Calculated properties

Within r2SCAN+rVV10, a neutral vanadium monovacancy in triclinic NiSe2V2O10 (P-1, #2) (supercell size: 30 atoms) is found to have a net spin magnetic moment per cell of 3 μ_B and a maximum local spin moment of 1.146 μ_B. Within BEEF-vdW, rhombohedral Mo2Ru4CuAl (R-3m, #166) (remark: doubtful: it includes the strain energy of another functional's geometry) is found to have an E_f of -0.14 eV per atom.